First-principles data

InBiSb₄Te₉, 2D slab, +1.6% biaxial strain in its plane by DFT (PBEsol) => hole effective mass (harmonic mean over directions) 0.420 mₑ, energy relative to the unstrained structure 3.534 meV/atom, average in-plane stress (tensile positive) 1.112 N/m
ZnCdSSe in P3m1, on the lattice of MgZnSSe by DFT (PBEsol) => hole effective mass (harmonic mean over directions) 0.306 mₑ
cadmium magnesium zinc selenide CdMgZn₂Se₄ in P-42m, +2.4% biaxial strain in the (110) plane by DFT (PBE) => hole effective mass (harmonic mean over directions) 0.262 mₑ, energy relative to the unstrained structure 8.032 meV/atom, mean in-plane normal stress in the tension-positive convention 2.129 GPa
Ta₃N₅ (tantalum(V) nitride) in Imm2, +1.5% biaxial strain in the (001) plane by r2SCAN meta-GGA => hole effective mass (harmonic mean over directions) 1.298 mₑ, energy relative to the unstrained structure 8.388 meV/atom, mean in-plane normal stress in the tension-positive convention 7.901 GPa
LiAg3Cl4 in C2/m, -1.5% biaxial strain in the (001) plane by DFT (PBE) (remark: doubtful) => hole effective mass (harmonic mean over directions) 0.907 mₑ
indium aluminum oxide InAlO₃ in R3c by r2SCAN meta-GGA => hole effective mass (harmonic mean over directions) 2.753 mₑ
Al₆PAs₅ in P3m1 by r2SCAN meta-GGA => hole effective mass (harmonic mean over directions) 0.295 mₑ
AlTaO₄ (aluminium tantalate) in P-4m2 by r2SCAN meta-GGA (remark: doubtful) => hole effective mass (harmonic mean over directions) 1.054 mₑ